Calculated properties

## amorphous HfO2 with 6.7 OH/nm², reaction O-H* + Hf(NMe2)4 → O-Hf(NMe2)3* + HNMe2 (Hf(NMe2)4 = tetrakis(dimethylamido)hafnium) at a full inhibitor layer of butanethiol (bound by BuSH + OH* → C4H9S* + H2O; 3.3 per nm²), less one molecule per cell,, 1.19 nm² cell, gas at 10 Pa
transition-state theory on rev-vdW-DF2//r2SCAN+rVV10 results
remark: not checked against measurements; an unconfirmed saddle; one patch of a glass that a learned potential made; with estimated vibrations
log10 of the reverse rate constant in s⁻¹ at 250 °C: 8.7
log10 of the reaction probability at 250 °C: -2.7

## amorphous InGaZnO4 (a-InGaZnO4), Ga atom (neighbours O at 1.83, 1.85, 1.86 and 1.87 Å; nearest metal Zn at 3.08 Å; 2.39 Å from the defect) at interstitial H (charge 0; as H on metal; nearest metals Zn at 1.7 Å, Ga at 2.4 Å, In at 2.7 Å, Zn at 2.8 Å and Ga at 2.9 Å)
r²SCAN results
remark: a learned potential made the glass; the structure isn't a minimum in HSE06; this form is never the stable one in HSE06
spin-up minus spin-down s-electron count in the atomic PAW sphere: -0.002 electrons
p component of the local spin magnetization in the PAW sphere: -0.004 electrons
l = 2 spin population in the atom's PAW augmentation sphere: 0.000 electrons

## the aqueous cleavage of the Si-O bond of Si(CH2Cl)(OH)2-OSiH3 (a cluster model of a low-k film or a silane's monolayer) by water (helped by H3PO4), 3 further explicit waters, etchant at 1 mol/L, associative path
LC-ωPBE-D3(BJ)/SMD//B3LYP-D4 results
remark: this method missed its lab check; the change with temperature is unreliable
log10 k (Eyring, per bond, k in s⁻¹, 80 °C, 1 M etchant): -2.2
log10 k (Eyring, per bond, k in s⁻¹, 160 °C, 1 M etchant): -1.6

## dimerized Si(100) (2×1) carrying 6.8 Cl atoms/nm² on former H sites of an adlayer of one H per dimer atom, recoil ejection of SiCl from the surface, kick along the outward normal to the group SiCl as a whole, which has 3 Si-Si bonds to the surface and whose Si lies 1.94 Å below the highest atom, 1.18 nm² cell at 0 K, one trajectory after a recoil of 9.526 eV
r2SCAN molecular dynamics results
SiCl kinetic energy perpendicular to the surface at 120.21 fs: 0.82 eV
SiCl kinetic energy perpendicular to the surface at 153.44 fs: 0.59 eV

## otherwise H-passivated Si(111) surface, reaction Br* + H* → HBr(g) (recombinative desorption) at two neighbouring top atoms (Si-Br and Ge-H), 1.15 nm² cell
RPBE//r2SCAN+rVV10 results
remark: r2SCAN+rVV10 missed its lab check on barriers; a state with two lone dangling bonds may have a lower, spin-polarized form; the saddle may be that of another motion
forward activation energy: 2.40 eV
backward barrier from the adsorbed products: 0.04 eV
overall activation energy, largest rise from any state to a later one, with desorption included: 2.50 eV

## hydroxylated α-Al2O3(0001) (15.3 bridging OH/nm²), ordered monolayer of the aminosilane C16H21NSi (O-H* + R-SiMe2(NMe2) → O-SiMe2R* + HNMe2, R = biphenyl-4-yl), 2.56 molecules per nm², 2 per cell
rev-vdW-DF2 results
remark: this kind of calculation missed its lab check
monolayer thickness (top atom of the uncoated surface to top atom of the molecules, excluding H): 7.9 Å

## neutral complex [Ag(NH3)(OH)] in water, linear, singlet
ωB97M-V/SMD//B3LYP-D4 with 12 explicit outer waters results
total charge on the outer waters from IAO population analysis: -0.21 e

## clean In2O3(111), bixbyite (D5_3) structure, reaction In* + 3 HCl(g) + 2 NMe3(g) → In vacancy holding 3 H + InCl3(NMe3)2(g) at a top In atom (originally bonded to 5 O), 1.78 nm² cell
RPBE//r2SCAN+rVV10 results
remark: not checked against measurements
overall reaction energy per removed atom: -2.86 eV

## an O vacancy holding one H in amorphous In-Sn-Zn oxide (In:Sn:Zn = 3:1:2), charge +1, with H bonded to Sn at 1.85 Å, In at 1.94 Å, and 2.46 Å from the nearest O
r²SCAN results
remark: a learned potential made the glass; this method's wavenumbers just missed their lab check
frequency of the highest harmonic H mode: 1652 cm-1
net Bader charge of H: -0.48 e

## free-standing Hf0.5Zr0.5O2 slab (parent phase: polar orthorhombic Pca21, orientation: (101), cation layers: 12), polar axis c, Hf and Zr in alternate planes, 1×2 cell, with 1 × (O²⁻ added on the positive face and O²⁻ taken off on the negative face) per 74 Å² cell
r2SCAN+rVV10 results
remark: not checked against measurements
cation interlayer relaxation Δd_1,2 vs. bulk (counted from the P+ surface): -19.6 %
cation interlayer relaxation Δd_2,3 vs. bulk (counted from the P+ surface): 8.8 %
cation interlayer relaxation Δd_3,4 vs. bulk (counted from the P+ surface): -1.2 %
cation interlayer relaxation Δd_4,5 vs. bulk (counted from the P+ surface): -0.4 %
cation interlayer relaxation Δd_5,6 vs. bulk (counted from the P+ surface): -0.2 %
cation interlayer relaxation Δd_6,7 vs. bulk (counted from the P+ surface): 0.0 %

## amorphous In-Zn-O with In:Zn = 2:1, In atom (neighbours O at 2.07, 2.13, 2.20 and 2.41 Å; nearest metal In at 3.06 Å; 1.82 Å from the defect) with the most spin in its sphere at an O vacancy (charge +1; the missing O was bonded to 3 In and 1 Zn; nearest metals In at 1.8 Å, In at 2.2 Å, Zn at 2.2 Å, In at 2.8 Å and In at 3.6 Å)
LAK on r2SCAN geometries results
remark: a learned potential made the glass; it may ionize in a larger cell; this form is never the stable one in HSE06
spin-up minus spin-down s-electron count in the atomic PAW sphere: 0.126 electrons
p component of the local spin magnetization in the PAW sphere: 0.069 electrons
l = 2 spin population in the atom's PAW augmentation sphere: 0.002 electrons

## wurtzite GaN (10-10) slab model (space group P63mc, 6 cation layers, no substrate), 2×1 cell, with 2 HCl taken up on each face per 33 Å² cell
r2SCAN+rVV10 results
remark: not checked against measurements
surface energy (mean of both faces, relative to the crystal and free HCl at 0 K): -0.86 J m-2
E_rel (refs. bulk P63mc WZ and free HCl, 0 K): -147.4 meV per cation
adsorption energy per HCl relative to the bare film (negative if favorable): -3.045 eV

## reaction Al(N(CH3)2)(Cp)* → Al(Cp)* + N(CH3)2* on Al-terminated θ-CuAl2(001)
r2SCAN+rVV10//rev-vdW-DF2 results
remark: this method puts whole depositions too far uphill
reaction energy with each species adsorbed separately: 0.36 eV

## added oxygen atom in amorphous Ta2N, in one cell, at the most stable site, with nearby atoms Ta 1.99, Ta 2.14, Ta 2.36 Å away
r²SCAN results
remark: a most stable site has a host atom moved to another place, and a lower one may have been missed; a learned potential made the glass
q_Bader(O): -1.27 e
partial atomic volume Ω_O (rough estimate): 9.1 Å^3
displacement of the most displaced host atom (N): 2.51 Å

## SiOCH model surface of methylated a-SiO2 (2.8 Si-CH3/nm², 1.4 OH/nm²), reaction O-H* + Si2H6 → O-SiH2(SiH3)* + H2, 1.45 nm² cell
ωB97M-V//r2SCAN+rVV10 with a CCSD(T) cluster correction results
remark: r2SCAN+rVV10 missed its lab check on barriers; one patch of a glass that a learned potential made; the slab may have a lower form
TS energy relative to separated reactants: 1.34 eV

## rutile tin dioxide in P4_2/mnm, tetragonal, F_O-Vac_O complex, charge +1
r²SCAN results
net atomic charge from Bader analysis for one O atom 5.6 Å from the center of the defect: -1.29 e